DFT results

Bi3Tl2Pt4I3 (Cm), 2D sheet, 1 ML
functional: r2SCAN+D3(BJ)
remark: doubtful
E_vac − E_CBM: 3.55 eV

Al3P2As (0 1 0) (Imm2), 11.7 Å slab
functional: PW91
theoretical E_g: 1.09 eV